crystal & case & method & remark & result \\
\hline
reaction between surface-bound MoI$_4$ and one hydrogen adatom that leaves MoI$_3$ and HI adsorbed on the Si-terminated (10$\bar{1}$1) face of hexagonal MoSi$_2$ & - & optB88-vdW//rev-vdW-DF2 & this method puts whole depositions too far uphill; the surface itself rearranges & reaction energy at infinite separation of the adsorbed species 1.02 eV \\
the reaction HI* → H* + I* on Si-terminated TaSi2(10-12) precovered with 6.5 I per nm² & 1.53 nm² cell & RPBE//rev-vdW-DF2 & the surface itself rearranges; the barrier may be too high, as the path starts above the reactants' lowest state; the layer rearranges into a higher form than its reference, and a lower one may exist; the search may have missed a lower arrangement of the layer & activation energy of the reverse reaction from the separately adsorbed products 0.75 eV \\
gaseous BiPh & name: phenylbismuth & G0W0@ωB97X-D3(BJ)//ωB97X-D3(BJ) & not checked against measurements & vertical ionization energy from occupied level 13 (counted from the HOMO, degenerate levels as one) 15.3 eV; vertical ionization energy from occupied level 14 (counted from the HOMO, degenerate levels as one) 16.4 eV; vertical ionization energy from occupied level 15 (counted from the HOMO, degenerate levels as one) 16.9 eV; vertical ionization energy from occupied level 16 (counted from the HOMO, degenerate levels as one) 17.5 eV; vertical ionization energy from occupied level 17 (counted from the HOMO, degenerate levels as one) 18.5 eV; vertical ionization energy from occupied level 18 (counted from the HOMO, degenerate levels as one) 19.5 eV \\
C dangling bond (backed by three C, a C on a Si site of the top layer) with added NH2 near the interface of SiO2 on the polar faces of 4H-SiC (model 4) & 1.1 Å into the 4H-SiC from interface 1, the Si face, (0001), of 4H-SiC against SiO2 & HISS & one site in one model; the site was built around H, so may be tight; a lower structure may be missing; its depth differs with its charge; not checked against measurements & E$_B$ vs. free NH$_2$ radical, positive if bound, constant charge 0 3.26 eV; binding energy (positive if bound) relative to a free NH2 radical (Fermi level at mid-gap of 4H-SiC) 3.26 eV; binding energy (positive if bound) relative to a free NH2 radical (Fermi level at the CBM of 4H-SiC) 3.26 eV \\